- USb(001) surface [Fm-3m], thickness t = 12.2 Å: TM WF 4.13 eV
- Sc4C2F(11-20) surface [R-3m], thickness t = 8.2 Å: BEEF-vdW (remark: doubtful: it includes the strain energy of another functional's geometry) E_surf 1.64 J/m²
- FePt3Ga [C2/c], (010) surface, 7.2 Å film: HSEsol maximum spin magnetic moment on a single atom 3.545 μB
- K2HgTe2(001) surface [C2/m], thickness t = 8.4 Å: HISS electron affinity (EA) 1.85 eV
- TiN, substitutional Ce impurity at the Ti site (CeTi), 1 out of 16: HSE06 hybrid DFT (remark: doubtful: the cell isn't fully relaxed) density of electronic states g(E) within roughly 0.4 eV on either side of the Fermi level 0.259 states/eV per atom
- CoAl7 [P2/m], substitutional Cu impurity at the Al site (CuAl) (site 2 of 5), 1 out of 28: r2SCAN meta-GGA a-axis lattice constant 4.672 Å, b 2.813 Å, lattice parameter c 8.962 Å, doped-site bond distance d_avg, averaged over the 12 nearest neighbours 2.772 Å, change in average atomic volume -1.017 %
- HfTi2Pt4Sb4 [I-42m], substitutional Nb impurity at the Ti site (NbTi), 1 out of 8: r2SCAN meta-GGA (remark: doubtful: the moment doesn't fit the electron count, so bands are partly filled on this k-mesh) computed maximum bandgap in the neighbourhood of the Fermi energy 0.892 eV, computed energy of the lowest unoccupied state relative to the highest occupied state 0.000 eV
- Nb10Ga3Sn3 [P1], neutral H at an interstitial site (H_{i}), 32-atom supercell, referenced to the pure elements: r2SCAN+SOC (remark: doubtful: it includes the strain energy of another functional's geometry) E_f -0.33 eV
- NbRu2Al [Fm-3m], substitutional W impurity at the Nb site (WNb), 1 out of 8: OFR2 (remark: doubtful: it includes the strain energy of another functional's geometry) substitution energy E_sub 1.21 eV
- TlCNS [Pbcm]: PET-MAD-S 1.6 (machine-learned potential) cell volume per atom 21.8 Å^3/atom
- SrHfP2(11-20) surface [R3m], thickness t = 11.5 Å: DFT (PBEsol) E_surf 1.04 J/m²
- Ca2Au3Bi [P6/mmm], Mg substituting for Ca (next to 12 Au and 2 Ca), 1 in 12: r2SCAN meta-GGA substitution energy E_sub 1.80 eV
- SrVZnF6 [P312]: vdW-DF-cx maximum spin magnetic moment on a single atom 2.746 μB
- AgCu2SbSe4 [I-42m], neutral Sb-on-Se antisite, 32-atom cell, from the pure elements: DFT-LDA (remark: doubtful: it includes the strain energy of another functional's geometry) E_f 0.60 eV
- Ca4MgTe4S [Immm]: SevenNet-0 (machine-learned potential) enthalpy of formation -1.55 eV per atom
- YScGe2 [Pmc21], (010) surface, 11.1 Å film: HSE06 hybrid DFT computed band gap Eg 0.00 eV
- Ca4GeS5 [I4]: r2SCAN meta-GGA (remark: doubtful) effective mass of electrons 0.46 mₑ
- Sr3Cu2O5 [Immm], (010) surface, 5.9 Å film: HSE06 hybrid DFT ionization potential (IP) 4.23 eV
- TiTaNbRu3(110) surface [P4mm], thickness t = 6.5 Å: vdW-DF2 WF 4.29 eV
- HfTi2VSe8, substitutional Cl impurity at the Se site (Cl_{Se}) (next to 1 Hf and 2 Ti) in a sheet, 1 out of 16: N12 WF 5.18 eV
- Ag4Cu(100) surface [Cmcm], thickness t = 7.9 Å: r2SCAN meta-GGA average nearest-neighbour interatomic distance 2.704 Å, distance between the top and bottom atomic planes of the slab 6.334 Å, shortest interatomic distance d_min 2.486 Å
- Sc3GeS2 [P-3m1], substitutional Bi impurity at the Ge site (BiGe), 1 out of 4: MACE-MPA-0 (machine-learned potential) substitution energy E_sub 0.93 eV
- MnPtSe4 [P2/m]: rev-vdW-DF2 cell volume per atom 20.5 Å^3/atom
- L12 MnPt3, substitutional Mg impurity at the Pt site (MgPt), 1 out of 24: HSE06 hybrid DFT (remark: doubtful: the cells may be in different spin or electronic states, so their differences needn't come from the stated change) total magnetization of the cell 38.12 μB
- Li5NbO5 [C2/c], neutral Li-on-Nb antisite (LiNb), 44-atom supercell, referenced to the pure elements: PET-OMat-S (machine-learned potential) E_f 11.17 eV
- Mg3Zn8Al [Cm], neutral Al-on-Zn antisite (AlZn) (site 2 of 4), 36-atom supercell, referenced to the pure elements: OFR2 (remark: doubtful: it includes the strain energy of another functional's geometry) E_f 0.24 eV
- Mn2Fe2Ni3 [I4mm]: MACE-MPA-0 (machine-learned potential) bulk modulus B 131 GPa
- MgLaCuP2(11-20) surface [P3m1], thickness t = 6.2 Å: HSE06 hybrid DFT computed Eg^dir 1.284 eV
- Co2Hf3Si4(110) surface [C2/m], thickness t = 14.2 Å: r2SCAN meta-GGA E_surf 2.11 J/m²
- Ti3Cu2O [P4132], neutral O interstitial, 24-atom cell, from the pure elements: DFT (PBEsol) E_f -2.92 eV
- YPo(001) surface [Fm-3m], thickness t = 12.5 Å: HISS (remark: doubtful: it includes the strain energy of another functional's geometry) E_surf 0.08 J/m²
- Pt5In, (010)-oriented film, ~8 Å slab cut parallel to {110} of the cubic parent structure, with Rh occupying the outermost Pt sites: MS-PBEl (remark: doubtful) WF 4.23 eV